Simulation summary

formula & case & functional & remark & energy of the substitutional Cu above the most stable state of Cu there [eV] \\
\hline
lateral Cu diffusion within the coincidence-lattice interface of Rh(111) on Ti-terminated TiN(111) & matched at 16:13 surface cells, rotated by 13.9°, TiN strained by -0.4% and -0.4% & r2SCAN & this method missed its lab check; an idealized interface & 0.00 \\